Simulation summary

* Cr2 Mn3 S8 (space group Imm2): r²SCAN+rVV10 calculated E_gap 0.00 eV